DFT results

orthorhombic CuNa₂As (space group Cmcm, orthorhombic); HSE; a 8.835 Å; unit cell dimension b 7.188 Å; lattice parameter c 5.339 Å; theoretical density 3.614 g/cm³; average nearest-neighbor distance ⟨d_NN⟩ 2.676 Å; distance from arsenic to the closest atom in its first coordination shell 2.339 Å
hexagonal ZrSe₂ (space group P6₃mc, hexagonal); r²SCAN+rVV10 (remark: without LO-TO splitting); highest Γ-point phonon frequency 263 1/cm
tetragonal AlCaLa₂ (space group P4mm, tetragonal); HSE; computed energy gap 0.00 eV
monoclinic ordered In₀.₅Al₀.₅S (space group C2/c, monoclinic); r²SCAN; ΔE_f -0.97 eV atom⁻¹
monoclinic ordered Mg₀.₂₅Cd₀.₂₅Hg₀.₅Se (space group Cm, monoclinic); MACE-MPA-0 (machine-learned potential); min. optical phonon freq. at Γ (imag. as negative) 23.12 1/cm
Ca3AlO (space group Pm-3m); SevenNet-0 (machine-learned potential); min. optical phonon freq. at Γ (imag. as negative) 135.3 1/cm
monoclinic SrH₂CaO₂BrCl (space group Cm, monoclinic); GW (G₀W₀@PBEsol); computed energy gap 6.95 eV
tetragonal ordered ZnSn₀.₅Si₀.₅As₂ (space group I4̄2m, tetragonal), at 1.5 GPa; r²SCAN; volume 22.8 Å³ per atom